Calculated properties

| Formula | Space group | System | measured | Method | Result |
|---|---|---|---|---|---|
| cubic PdP3 (palladium phosphide) | Im-3 | - | - | DFT-r2SCAN | majority-minus-minority spin polarisation of the current 0.0 %; lowest intraband plasma frequency over all polarization directions 2.47 eV; maximum plasma frequency over all directions 2.47 eV; electron mean free path–resistivity product λρ_0 25.3 10⁻¹⁶ Ω m²; best-axis ρλ product 25.3 10⁻¹⁶ Ω m²; ρ_0λ along the worst transport axis 25.3 10⁻¹⁶ Ω m² |
| alpha-Li3Sb | - | - | band gap = 1.0 eV (α, Na3As type, thermal gap, approximate) | DFT-HSE06 | calculated electronic band gap 0.9 eV |
| rhombohedral intermetallic Li3Al2 | R-3m | - | - | r²SCAN with the coupling to phonons | γ (r2SCAN) 2.77 mJ/(mol K²) |
| PaRuSn | Pnma | - | - | DFT-PBEsol | lowest intraband plasma frequency over all polarization directions 2.09 eV; maximum plasma frequency over all directions 3.92 eV; root mean square Fermi velocity 2.57 10⁵ m/s; electron mean free path–resistivity product λρ_0 16.1 10⁻¹⁶ Ω m²; best-axis ρλ product 9.2 10⁻¹⁶ Ω m²; ρ_0λ along the worst transport axis 28.6 10⁻¹⁶ Ω m² |
| monoclinic SnAgP2Se6 | C2 | - | - | r²SCAN, from the optical spectrum | free-carrier plasma energy 1.73 eV |
| monoclinic intermetallic BaCu2Sn2 | C2/m | compare: mixture | - | PBEsol against the same mixture | ΔE vs. competing-phase mixture (PBEsol) 4 meV per atom |
| MgCu4Sn-type Ni4MgLa | - | - | - | DFT-r2SCAN | mass density 7.45 g cm⁻³; energy relative to the most stable decomposition products -11 meV per atom; cohesive energy 4.28 eV per atom; N(E_F) 0.63 per eV per atom |
| cubic intermetallic PaPt5 | F-43m | - | - | DFT-r2SCAN | ΔH_f -0.8 eV per atom |